DFT results

| Crystal | System | Method | Remark | IR intensity per cell with the field normal to the surface [km/mol] |
|---|---|---|---|---|
| otherwise H-terminated Si(110) | band of the bend of SiH bonded to three Si (4 modes per cell) at the reacting site before the step Si2H5* → SiH* + SiH4(g) (at two bonded surface atoms (Si-Si2H5 and Si-H)), cell area 1.3 nm² | r²SCAN+rVV10 | not checked against measurements; this method's intensities are noisy on Si and Ge, and weak ones by twofold or more | 3.5 |